DFT results

| Compound | Space group | Case | Method | Remark | Result |
|---|---|---|---|---|---|
| rhombohedral Ge4C | R-3m | substitutional As impurity at the Ge site (site 3 of 4), 1/24 substitution | DFT-r2SCAN | - | density of states within about 0.4 eV of the Fermi level 0.145 states/eV per atom |
| (100) monoclinic Co2PtNi3Al6 surface | P2/m | 12.2 Å thick layer | AM05 | - | density of states within about 0.2 eV of the Fermi level 0.574 states/eV per atom; largest spin moment on one atom 0.002 μB |
| orthorhombic Au3Al2 | Pnma | substitutional Ag impurity at the Au site (next to 6 Al and 4 Au), 1/24 substitution | DFT-r2SCAN | - | lattice constant a 12.18 Å; lattice constant b 3.627 Å; lattice constant c 8.010 Å; mean distance from the doped site to its 10 nearest neighbours 2.793 Å; change in volume per atom 0.040 % |
| (110) tetragonal La3Zn2Al surface | P4/mmm | 7.8 Å thick layer | DFT-PBEsol | - | work function 3.19 eV |
| (100) tetragonal LaPtAuAl2 surface | P4/nmm | 4.4 Å thick layer | DFT-r2SCAN | - | surface energy 1.19 J/m2 |
| (100) tetragonal CaPdMnGe2 surface | I-4m2 | 4.1 Å thick layer | PBEsol+DMFT | - | largest lasting moment of a d shell in the paramagnet 3.808 μB; largest instantaneous moment of a d shell 3.891 μB |
| monoclinic BaAg2SiSe2Te2 | C2 | substitutional Cl impurity at the Se site, 1/8 substitution | optB86b-vdW | doubtful: it includes the strain energy of another functional's geometry | substitution energy 0.15 eV |
| (110) orthorhombic CuZn3Ga surface | Cmcm | 8.1 Å thick layer | DFT-r2SCAN | - | surface energy 1.04 J/m2 |
| monoclinic Cd3Zn2Te4Se | Cm | - | DFT-HSE06 | - | formation energy -0.63 eV/atom |
| orthorhombic IrPdCoNiSi2 | Pmm2 | - | vdW-DF-cx | - | computed band gap 0.00 eV |
| monoclinic TiSnSe4 | C2/m | - | HSE12 | - | computed band gap 0.00 eV |
| ScTiGe4 | - | (010)-oriented film, thickness t ≈ 9 Å (ordered-cell indices), Y substitution at the outermost Sc sites | DFT-r2SCAN | - | density of states within about 0.2 eV of the Fermi level 0.513 states/eV per atom; spin polarisation near the Fermi level -4.70 %; largest spin moment on one atom 0.546 μB |
| stannite Cu2CdSiTe4 | I-42m | Sc substituting for Cd, 1 in 4 | MS0 | - | net spin moment of the cell 0.926 μB; largest spin moment on one atom 0.478 μB |
| NbTi3O8 | Pmm2 | neutral Ti vacancy (site 3 of 3), 24-atom cell | DFT-PBEsol | - | density of states within about 0.4 eV of the Fermi level 0.682 states/eV per atom |
| tetragonal ZrRu2Sn | P4/mmm | neutral Sn on the Zr site, 32 atoms per supercell, pure elements as reference | DFT-HSE06 | doubtful: it includes the strain energy of another functional's geometry | formation energy 1.88 eV |
| orthorhombic CoNiAg14 | Cmmm | - | EAM (force field) | - | shear modulus (Hill average) 36.02 GPa; Young's modulus (Hill average) 97.59 GPa; highest zone-centre vibration of the computed cell 195.1 cm⁻¹; energy of mixing from NiAg7 and CoAg7 in the I4/mmm structure 0.088 meV/atom; Poisson's ratio (Hill average) 0.355; longitudinal speed of sound in a polycrystal 3.944 km/s |